Compound  Symmetry  System  Theory  Remark  Relaxation volume of the defect with charge 0 [Å^3]  Slope of the defect formation energy versus biaxial strain in the (001) plane (tensile positive) for charge state 0 [meV/%]  dE_f/dε (uniaxial stress ∥ [100], tensile ε > 0, q = 0) [meV/%]
InGaZnO₄  P2/m  Sn_Ga–Zn_Ga center, with its cations ordered, in its lowest form at each charge  HSE  not checked against measurements  10.3  -71  -12